MgZnO2 (P-4m2), temperature: 300 by Boltzmann equation in PET-MAD, on a structure that the potential relaxed and DFT didn't => Tr(κL)/3 at 300 K (BTE, ML interatomic potential) 39.94 W/(m K), κL along the highest-κL direction (BTE, MLIP, 300 K) 43.98 W/(m K), smallest eigenvalue of κ_lat (ML potential, phonon BTE, T = 300 K) 31.86 W/(m K), MLIP-based Boltzmann-transport lattice thermal conductivity anisotropy (highest/lowest direction) at 300 K 1.38, direction-averaged LTC in the isotopically pure limit at 300 K (MLP-based phonon BTE) 43.47 W/(m K), mean relative phonon linewidth at 300 K (BTE, machine-learning potential) 0.85 %
V2WC3 (P63/mmc), (10-10) surface by r²SCAN => surface energy σ 2.89 J/m^2
MoGaAl4 (#182) by r²SCAN => formation enthalpy -0.22 eV per atom
Y2HfO5 (#63), (023) face by r²SCAN => surface energy σ 1.14 J/m^2